Calculated properties

crystal, space group, method, remark, result
HgTe, P63/mmc, r2SCAN+D4, -, mean magnitude of the group velocity on the Fermi surface 2.597 10⁵ m/s
intermetallic IrCu3, Pmm2, PBEsol, -, mean magnitude of the group velocity on the Fermi surface 3.809 10⁵ m/s; isotropic shear modulus μ (Hill approximation) 57.13 GPa; Hill-averaged Young's modulus 157.2 GPa; polycrystalline Poisson's ratio ν (Hill average) 0.376; polycrystalline P-wave velocity 4.700 km s⁻¹; transverse acoustic velocity vT in polycrystalline form 2.098 km s⁻¹
ordered AlP0.5Sb0.5, R-3m, LDA (VWN)+SOC, doubtful, mean magnitude of the group velocity on the Fermi surface 9.696 10⁵ m/s
gadolinium gallium germanide (GdGaGe), P-6m2, r2SCAN, -, mean magnitude of the group velocity on the Fermi surface 5.148 10⁵ m/s; highest spin moment of any atom 6.812 Bohr magnetons